Simulation summary

[HSE06 hybrid DFT] InKCs₂F₄ (Cm, no. 8): formation energy from the elements = -2.49 eV atom⁻¹
[GFN1-xTB (tight binding)] GaIn₆N₇ (R3, no. 146): V/N = 16.6 Å3/atom
[PET-OMAD-S (machine-learned potential)] Sc₂Sr₂Se₅ (Ima2, no. 46) (remark: without LO-TO splitting): highest Γ-point phonon frequency = 297 1/cm
[r2SCAN meta-GGA] Fe2Pd2Ni5 (C2/m), +3% biaxial strain in the (010) plane: net spin moment = 1.17 μ_B/atom
[rev-vdW-DF2] Re₂W₂S₇Se (P3m1, no. 156), at a pressure of 2 GPa: V/N = 17.4 Å3/atom
[optPBE-vdW] Mn₂Pt₃Fe₂ (C2/m, no. 12) (remark: not the ground state): net spin moment = 1.93 μ_B/atom
[PET-OMat-S (machine-learned potential)] Ni₅RuWNb (Pmm2, no. 25), ε_biax = -3% in the (001) plane: V/N = 12.3 Å3/atom
[GGA-PBEsol] W₅V₃ (Im3̄m, no. 229), uniaxially strained by -2.4% along [111]: density of states N(E) averaged over approximately EF ± 0.2 eV = 0.550 states/eV per atom, uniaxial stress (tension positive) = -7.928 GPa